Simulation summary

At the HSE06 on r²SCAN geometries level, an O atom (bonded to 1 Ga and 3 Zn; 3.14 Å from the defect) at an O vacancy (charge +2; the missing O was bonded to 1 Ga and 3 Zn; nearest metals Zn at 2.1 Å, Zn at 2.1 Å, Ga at 2.1 Å, Zn at 2.3 Å and Ga at 3.1 Å) in amorphous InGaZnO4 (remark: such values missed their lab check; a learned potential made the glass) shows a ¹⁷O quadrupole coupling constant (C_Q) of 1.89 MHz.